Calculated properties

rev-vdW-DF2 predicts that the (0001) surface plane of Al3Rh [P6_3/mmc] (7.7 Å film) has a work function of 3.7 eV.

HSE06 predicts that a film, in (111) orientation, of ordered W0.5Mo0.5 (about 7 Å thick, with Nb for the outermost W) has a work function of 3.5 eV.

r²SCAN+SOC predicts that the (11-20) surface of AuCu [R-3m] (12.7 Å film) has a work function of 4.7 eV.

PBEsol predicts that the (010) surface plane of Al4CuPdY2 [Amm2] (10.6 Å film) has a work function of 4.0 eV.

HISS predicts that the (110) surface plane of GaAu2Y3 [P4/mmm] (10.0 Å film) has a work function of 3.5 eV.

optB86b-vdW gives the (100) surface plane of SnSc3O [P4/mbm] (12.3 Å film) a work function of 2.9 eV.

HSE12s gives the (100) surface plane of Zr2Y3CaN6 [C2/m] (14.2 Å film) a work function of 2.3 eV.

PBEsol gives the (111) surface plane of WNb [Fd-3m] (18.5 Å film) a work function of 3.7 eV.

HSE06 gives a film, in (10-10) orientation, of CuNi2Co2 (about 8 Å thick (on the ordered crystal's own axes), with Pt for the outermost Ni) (remark: doubtful) a work function of 4.3 eV.

optB88-vdW predicts that the (101) surface of WIr5Al4 [P4/mmm] (11.4 Å film) has a work function of 4.3 eV.

PBEsol predicts that the (110) surface plane of Al2PdPt2Zr3Mg [Amm2] (6.9 Å film) has a work function of 3.7 eV.

LDA gives the (110) surface plane of InNiY2 [P4/mmm] (12.0 Å film) a work function of 3.6 eV.

optB88-vdW gives the (100) surface of SrMg2Rh2 [P4/mbm] (11.6 Å film) a work function of 3.5 eV.

r²SCAN predicts that the (10-10) surface plane of TiMgN2 [R-3m] (4.3 Å film) has a work function of 3.9 eV.

SG4 predicts that the (001) surface plane of CuZr2Ge4 [Cmcm] (9.4 Å film) has a work function of 4.2 eV.

r²SCAN gives the (110) surface plane of Pd3NbZr4 [P4/mmm] (7.2 Å film) a work function of 4.0 eV.

LDA predicts that the (001) surface plane of Pt8Ta [I4/mmm] (3.9 Å film) has a work function of 5.8 eV.

r²SCAN predicts that the (10-11) surface of Ca5Pb3 [P63/mcm] (13.0 Å film) has a work function of 2.8 eV.

WC predicts that a film, in (0001) orientation, of In3Rh2 (about 11 Å thick, with Cd for the outermost In) has a work function of 4.0 eV.

r²SCAN predicts that a film, in (001) orientation, of Ru6WTi5 (about 13 Å thick ({110} on the underlying cubic axes), with Ir for the outermost Ru) has a work function of 4.4 eV.

LDA gives the (001) surface of PdAg2 [I4/mmm] (17.8 Å film) a work function of 4.9 eV.

PBEsol predicts that the (11-20) surface plane of WTiN2 [P3m1] (7.6 Å film) has a work function of 3.7 eV.

HSE12s predicts that the (11-20) surface plane of TcCs2F6 [P-3m1] (12.4 Å film) has a work function of 4.9 eV.

HSE06 predicts that the (110) surface plane of MoW2Ge2Si4 [I4mm] (4.6 Å film) has a work function of 4.5 eV.